CuTiO3 (space group C2/m) was studied in HSE06, on the structure from r²SCAN+U, of the electrons alone, at long wavelengths, where its n equals 2.215 and its birefringence equals 0.201.

FeAlV2O8 (space group P-1) was studied in HSE06, on the structure from r²SCAN+U, of the electrons alone, at long wavelengths, where its n equals 2.219 and its birefringence equals 0.205.

cubic MgPb3S4 (space group I-43m) was studied in r²SCAN, of the electrons alone, at long wavelengths, where its n equals 3.280 and its birefringence equals 0.000.

monoclinic TiNiLa2O6 (space group P21/m) was studied in HSE06, on the structure from r²SCAN+U, of the electrons alone, at long wavelengths, where its n equals 2.215 and its birefringence equals 0.061.

Within r²SCAN, of the electrons alone, at long wavelengths, monoclinic Nb9TaSc10O40 (space group C2) is found to have a n of 2.271 and a birefringence of 0.071.

Within r²SCANh, of the electrons alone, at long wavelengths, Ti4Ta2O13 (space group C2/c) is found to have a n of 2.387 and a birefringence of 0.109.

rhombohedral Na3Mg6AlP6O24 (space group R-3c) was studied in r²SCAN, of the electrons alone, at long wavelengths, where its n equals 1.639 and its birefringence equals 0.017.

Within HSE06, on the structure from r²SCAN+U, of the electrons alone, at long wavelengths, tetragonal V2TiO6 (space group P42/mnm) is found to have a n of 2.672 and a birefringence of 0.009.

SnTa2MoSe3S3 (space group P63) was studied in HSEsol, of the electrons alone, at long wavelengths, where its n equals 3.528 and its birefringence equals 0.596.

rhombohedral SrAl2O7B2 (space group R32) was studied in PBE0, of the electrons alone, at long wavelengths, where its n equals 1.519 and its birefringence equals 0.066.

orthorhombic GdNdO3 (space group Pna21) was studied in HSE06, on the structure from r²SCAN, of the electrons alone, at long wavelengths, where its n equals 2.008 and its birefringence equals 0.052.

triclinic V3CrCa4O12 (space group P-1) was studied in HSE06, on the structure from r²SCAN+U, of the electrons alone, at long wavelengths, where its n equals 2.456 and its birefringence equals 0.094.